Bi1 Li2 Te4 Y1 (P2/m)
functional: evGW0@PBEsol
calculated electronic band gap: 1.82 eV

BN (F-43m), +2.25% shear strain between [110] and [001]
functional: PET-OMat-S+D3(BJ) (machine-learned potential)
energy difference ΔE with respect to the unstrained lattice: 3.695 meV per atom
τ: 9.418 GPa

Ca1 O4 Rb2 Th1 (P2/m), under biaxial strain of +3.6% in the (010) plane
functional: MS1
mean atomic volume: 19.8 Å³/atom

Hf1 In3 N4 (Pm3̄m)
functional: HSE
calculated electronic band gap: 0.00 eV

alpha-BiB3O6 (C2)
functional: r²SCAN
Hill-averaged shear modulus GH: 31.96 GPa
Young's modulus (Voigt–Reuss–Hill average): 79.41 GPa
νH: 0.242
longitudinal sound velocity vl (polycrystalline): 4.359 km/s
polycrystalline shear wave velocity: 2.542 km/s

Hf1 S8 V2 W1 (Pmm2)
functional: LDA
remark: doubtful: it includes the strain energy of another functional's geometry
E_form: -1.08 eV/atom

Al2 Cu2 Ir1 Ni1 Ti2 (P4̄m2)
functional: GGA-PBEsol
mean atomic volume: 13.3 Å³/atom

MgHgZn2Te2Se2 (C2)
functional: r²SCAN
average distance d_avg from Se to the 4 nearest atoms: 2.559 Å
average distance d_avg from Te to the 4 nearest atoms: 2.722 Å

InAlTe3 (P21/m)
functional: HSE06+D3
mean atomic volume: 35.4 Å³/atom

Cd1 N2 Si1 (I4̄2d)
functional: MS0
mean atomic volume: 11.8 Å³/atom

Ga1 Ti1 Zn2 (P4/mmm)
functional: LDA
E_form: -0.39 eV/atom

B2 Ni1 Y1 (Amm2), +1.5% strain applied along the [100] axis
functional: CHGNet 0.3.0 (machine-learned potential)
min. optical phonon freq. at Γ (imag. as negative): 102.8 cm-1

HfPt2 (I4/mmm)
functional: MS-B86bl
electronic density of states near the Fermi level (within about 0.2 eV): 0.593 states/eV per atom
Fermi velocity averaged over the Fermi surface: 4.132 10⁵ m/s

Hf1 Pt2 S2 Se4 (P3m1)
functional: optB88-vdW
remark: doubtful: it includes the strain energy of another functional's geometry
E_form: -0.78 eV/atom

B-V₂O₅, under biaxial strain of +1.5% in the (010) plane
functional: r²SCAN
εs: 109.0
experiment: unstrained V2O5 (Pmmn): static permittivity 13.8

Ag1 Ge3 Sr1 (I4mm)
functional: GGA-PBEsol
min. optical phonon freq. at Γ (imag. as negative): 71.72 cm-1